Computed values

Si, Hf interstitial, charge 0, spin 1, about C3v symmetry, nucleus: Si with 4 Si at 2.34 to 2.46 Å and 1 Hf at 2.77 Å, 2.77 Å from the atom with the most spin, mean of 3 alike; DFT-HSE06 (remark: the ground state is unsure; sensitive to the k-mesh; the isotropic part lacks core polarization); ²⁹Si Fermi contact term: -2.28 MHz; ²⁹Si dipolar hyperfine coupling T (A∥ = a_iso + 2T): -5.79 MHz
4H-SiC, N interstitial, 4H polytype, charge 0, spin 1/2, about Cs symmetry, nucleus: Si with 4 C at 1.79 to 1.88 Å, 1.79 Å from the atom with the most spin, mean of 2 alike; PBEsol on HSE06 geometries (remark: the isotropic part lacks core polarization); ²⁹Si Fermi contact term: 26.0 MHz; ²⁹Si dipolar hyperfine coupling T (A∥ = a_iso + 2T): 0.58 MHz